{"compound": "vacuum-separated ZrO2 (001) slab containing 6 cation planes and constructed from the non-centrosymmetric orthorhombic structure (space group Pca2_1)", "system": "polar axis [001], (1×2) slab, 2 OH⁻/H⁺ adsorbed on the positive/negative faces and 1 Zr-site Sn per 53 Å² cell, dopants in the first cation layer of the positively polarized face", "method": "LDA on r²SCAN+rVV10 geometries", "remark": "not checked against measurements", "solution energy (taking up rutile SnO2 and giving off monoclinic ZrO2) [eV per Sn]": -0.143}